First-principles data

| formula | space group | system | method | result |
|---|---|---|---|---|
| orthorhombic Co3 Rh1 | Pmm2 | - | r²SCAN | mean Bader charge (Co) 0.16 e; mean Bader charge (Rh) -0.49 e |
| tetragonal Cu1 Eu1 F1 Se1 | P4/nmm | - | r²SCAN | site moments (Eu) 6.74 μB |
| cubic Fe1 Mn1 Si1 Ti1 | F-43m | - | r²SCAN | magnetic moment 0.2 μB/atom |
| triclinic Cu4 Ni1 S7 Si2 | P1 | - | HSE06 | theoretical band gap 1.5 eV |
| monoclinic Al2 La3 Pt4 | C2/m | - | r²SCAN | formation energy -1.2 eV/atom |
| cubic Co4 Ir1 Rh1 | F-43m | - | r²SCAN | states at the Fermi level 0.61 per eV per atom |
| Ca6Ni2Sn | Immm | 119Sn Mössbauer spectrum | r²SCAN | mean isomer shift against CaSnO3 or SnO2 1.91 mm/s |
| TiNbMo4 | Cmmm | - | r²SCAN | mean Bader basin volume (Ti) 10.3 Å³; mean Bader basin volume (Nb) 15.4 Å³; mean Bader basin volume (Mo) 17.6 Å³ |
| tetragonal La1 Sc1 Sn1 | I4/mmm | - | r²SCAN | unscreened plasma energy of free electrons 1.83 eV; least unscreened plasma energy over polarisations 1.36 eV; lowest plasmon 12.77 eV; sunlight absorbed by an opaque piece 53 %; daylight through a 10 nm film 31 %; width of hyperbolic range 0.00 eV |
| tetragonal Cu2 F8 Gd1 Tl1 | I422 | - | r2SCAN+U | magnetic moment 0.8 μB/atom |
| HfTiO4 | P1 | - | r²SCAN | elastic constant (C44) 60.4 GPa; elastic constant (C55) 110 GPa; elastic constant (C66) 76.7 GPa; elastic constant (C14) 0.9 GPa; elastic constant (C15) -7.7 GPa; elastic constant (C16) 3.4 GPa |
| tetragonal Mn1 Ni14 Ta1 | P4/mmm | - | r²SCAN | site moments (Ta) -0.16 μB; site moments (Mn) 3.65 μB |
| tetragonal Ba2 Ir3 Sn4 Zn1 | P-4m2 | - | r²SCAN | reflectance (450 nm) 41 %; reflectance (550 nm) 61 %; reflectance (633 nm) 62 %; reflectance (650 nm) 60 % |
| Mn2SiB2 | Cmmm | - | r²SCAN | resistivity times mean free path along worst axis 31.6 ×10⁻¹⁶ Ω m² |
| SrHf2F11 | Ibam | - | r²SCAN | field gradient Vzz (Sr) 2.31 ×10²¹ V/m²; field gradient's asymmetry (Sr) 0.20; quadrupole coupling size (Sr) 17.0 MHz; highest NQR line (Sr) 2.83 MHz; field gradient Vzz (Hf) 21.0 ×10²¹ V/m²; field gradient's asymmetry (Hf) 0.78 |
| Sr2Tc2Ge2N | C2/m | - | r²SCAN | unscreened plasma energy of free electrons 2.90 eV; least unscreened plasma energy over polarisations 1.92 eV; lowest plasmon 14.05 eV; sunlight absorbed by an opaque piece 53 %; daylight through a 10 nm film 32 %; width of hyperbolic range 0.00 eV |
| orthorhombic Ba1 Ga2 Te4 | Cccm | - | r2SCAN+rVV10 | shear modulus 15.4 GPa; Young's modulus 38.5 GPa; Poisson ratio 0.25; density 5.35 g/cm³; hydrostatic bulk modulus 25.1 GPa; universal anisotropy index 0.30 |
| monoclinic Co1 Sn1 Y3 | P2_1/m | - | r²SCAN | states at the Fermi level per eV per atom of its element (Y 4d) 0.51; states at the Fermi level per eV per atom of its element (Co 3d) 0.22; states at the Fermi level per eV per atom of its element (Sn 5s) 0.010; states at the Fermi level per eV per atom of its element (Sn 5p) 0.14 |
| monoclinic As1 Mn1 O6 Pd1 | C2/c | - | HSE06 | theoretical band gap 1.6 eV |
| orthorhombic Ag1 O6 Pd3 | Cmmm | - | r²SCAN | mean interband ε2 from 800 to 2500 nm 6.2 |
| tetragonal Ba1 Mg30 Ni1 O32 | P4/mmm | - | r2SCAN+U | mean Bader basin volume (Ba) 18.0 Å³; mean Bader basin volume (Mg) 4.6 Å³; mean Bader basin volume (Ni) 8.6 Å³; mean Bader basin volume (O) 14.3 Å³ |
| tetragonal N11 Si6 Y3 | P4bm | - | r²SCAN | electron effective mass 2.60 m_e |
| monoclinic C3H6O2 | P2_1/c | - | r2SCAN+rVV10 | elastic constant (C44) 5.6 GPa; elastic constant (C55) 6.8 GPa; elastic constant (C66) 2.9 GPa; elastic constant (C15) 1.9 GPa; elastic constant (C25) 0.2 GPa; elastic constant (C35) 4.9 GPa |
| tetragonal Ba2 Cd1 | I4/mmm | - | r2SCAN+rVV10 | bulk modulus 15 GPa |